Si:Hf0.5Zr0.5O2 in the antipolar Pbca phase, 6.25 cation% Si, polar-phase (111) in-plane lattice, ε∥ = +3%, this phase in its lowest-energy epitaxial orientation, single quasirandom Hf15Zr15Si2O64 supercell
functional: HSE06 on r2SCAN+rVV10 geometries
remark: not checked against measurements
calculated band gap (counting any defect levels): 5.2 eV

wurtzite Ga0.75Sc0.25N alloyed with Y at 16.7% of the cation sites, fully relaxed, single Ga28Sc12Y8N48 SQS
functional: DFT (LDA)
remark: the same calculation in HSE06 missed its lab check
calculated band gap (counting any defect levels): 2.3 eV

polar orthorhombic (Pca21) ZrO2 with Ge on 6.25% of the cation sites, stress-free, one quasi-random Zr30Ge2O64 cell
functional: HSE06 on r2SCAN+rVV10 geometries
remark: not checked against measurements
calculated band gap (counting any defect levels): 5.4 eV

dual cation-doped m-HfO2 (P21/c) with Y on 12.5% and Ti on 6.25% of cation sites and charge-compensating vacancies on 3.12% of O sites, fully relaxed, single Hf26Y4Ti2O62 SQS
functional: hybrid DFT (HSE06)
remark: not checked against measurements
calculated band gap (counting any defect levels): 4.6 eV

monoclinic (P21/c) HfO2 with Nd on 6.25% of the cation sites and compensating vacancies on 1.56% of the O sites, stress-free, one quasi-random Hf30Nd2O63 cell
functional: hybrid DFT (HSE06)
remark: not checked against measurements; 4f levels left out
calculated band gap (counting any defect levels): 5.1 eV

wz-Al0.75Sc0.25N with Si and compensating vacancies on 6.25% and 2.08% of the cation lattice sites, respectively, (0001) layer biaxially strained by +2%, one Al32Sc12Si3N48 quasirandom cell, no configurational averaging
functional: HSE06 on r2SCAN+rVV10 geometries
remark: this method missed its lab check
calculated band gap (counting any defect levels): 3.9 eV

tetragonal P42/nmc HfO2 with Mg substituting 6.25% of the cation sites and charge-compensating vacancies on 3.12% of the O sites, polar-phase (001) in-plane lattice, ε∥ = 0%, this phase in its lowest-energy epitaxial orientation, single quasirandom Hf30Mg2O62 supercell
functional: r2SCAN+rVV10
remark: not checked against measurements; the tetragonal cell is distorted, and is tetragonal only on average
calculated band gap (counting any defect levels): 4.8 eV

sphalerite-structure Al0.75Sc0.25N:Gd (16.7 at.% of cations), fully relaxed, single Al28Sc12Gd8N48 SQS
functional: DFT (r2SCAN)
remark: the same calculation in HSE06 missed its lab check; 4f levels left out
calculated band gap (counting any defect levels): 2.9 eV

calcium-doped HfO2, antipolar orthorhombic phase (Pbca), 3.12% of cation sites doped, 1.56% of oxygen sites vacant as compensation, polar-phase (001) in-plane lattice, ε∥ = +1%, this phase in its lowest-energy epitaxial orientation, single quasirandom Hf31CaO63 supercell
functional: DFT (r2SCAN)
remark: not checked against measurements
calculated band gap (counting any defect levels): 4.6 eV

wurtzite AlN, (0001) film at -1% biaxial strain
functional: G0W0@r2SCAN on r2SCAN+rVV10 geometries
remark: the same calculation in HSE06 missed its lab check
calculated band gap: 6.7 eV

wurtzite AlN with 16.7% Ca and 16.7% Zr on the cation sublattice, (0001) layer biaxially strained by -3%, one Al32Ca8Zr8N48 quasirandom cell, no configurational averaging
functional: HSE06 on r2SCAN+rVV10 geometries
remark: this method missed its lab check
calculated band gap (counting any defect levels): 2.7 eV

tetragonal P42/nmc Hf0.5Zr0.5O2 with Lu substituting 6.25% of the cation sites and charge-compensating vacancies on 1.56% of the O sites, fully relaxed, single Hf15Zr15Lu2O63 SQS
functional: DFT (LDA)
remark: not checked against measurements
calculated band gap (counting any defect levels): 3.9 eV

(Sc, Nb) co-doped monoclinic HfO2 (P21/c) with 12.5% Sc and 12.5% Nb on the cation sites, fully relaxed, single Hf24Sc4Nb4O64 SQS
functional: hybrid DFT (HSE06)
remark: not checked against measurements
calculated band gap (counting any defect levels): 4.4 eV

Hf0.5Zr0.5O2 in the antipolar Pbca structure, dual-substituted on the cation sublattice with 12.5% La and 12.5% Ta, fully relaxed, single Hf12Zr12La4Ta4O64 SQS
functional: r2SCAN+rVV10
remark: not checked against measurements
calculated band gap (counting any defect levels): 3.7 eV

polar o-HfO2 co-doped on the cation sublattice with La (6.25%) and W (3.12%), fully relaxed, one Hf29La2WO64 SQS, uniform switching through the tetragonal P4_2/nmc structure
functional: HSE06 on r2SCAN+rVV10 geometries
calculated band gap (at the transition state): 4.2 eV

polar orthorhombic (Pca21) Hf0.5Zr0.5O2 with Ti on 6.25% of the cation sites, polar-phase (001) in-plane lattice, ε∥ = +1%, this phase in its lowest-energy epitaxial orientation, single quasirandom Hf15Zr15Ti2O64 supercell
functional: HSE06 on r2SCAN+rVV10 geometries
remark: not checked against measurements
calculated band gap (counting any defect levels): 4.7 eV